MoCl5 adsorbate on the (0001) surface of α-quartz SiO2 with a geminal silanol coverage of 9.7 per nm², undissociated, 0.70 molecules/nm² by r2SCAN+rVV10 => shortest Mo-O bond length between adsorbate and surface 2.29 angstrom, shortest O-H···Cl hydrogen bond length, from surface H to acceptor Cl 2.17 angstrom, largest change in Mo-Cl bond length on adsorption 0.064 angstrom
HfO2, tetragonal, S.G. P42/nmc, 6.25% of cation sites occupied by Ti, lattice-matched to the polar phase's (001) plane under -3% biaxial strain, own minimum-energy orientation, cation disorder from a single Hf30Ti2O64 SQS by PBEsol (remark: not checked against measurements; the tetragonal cell is distorted, and is tetragonal only on average) => smallest pseudocubic lattice constant 4.849 angstrom, intermediate axis length of the pseudocubic unit cell 5.062 angstrom, largest pseudocubic lattice parameter 5.272 angstrom
gas-phase dissociation NC4H8 → C4H7N (SMILES C1=NCCC1) + H, parent molecule: the neutral radical of the pyrrolidino ligand by PBE0-D3(BJ)//ωB97X-D3(BJ) (remark: not checked against measurements) => 0 K bond dissociation energy 1.38 eV
monoclinic (P21/c) HfO2 with Gd on 6.25% of the cation sites and compensating vacancies on 1.56% of the O sites, clamped to the polar phase's (111) plane at 0% biaxial strain, in its own lowest orientation, one quasi-random Hf30Gd2O63 cell by r2SCAN+rVV10 (remark: not checked against measurements; the monoclinic phase is strongly distorted) => smallest pseudocubic lattice constant 5.082 angstrom, intermediate axis length of the pseudocubic unit cell 5.176 angstrom, largest pseudocubic lattice parameter 5.375 angstrom